An interstitial Ar atom in YAl3N4 [Cm] (an ordered alloy) was studied in DD-RSH-CAM (remark: this charge state isn't settled), where its nearest-neighbor Ar-N distance (charge state 0) equals 2.50 angstrom.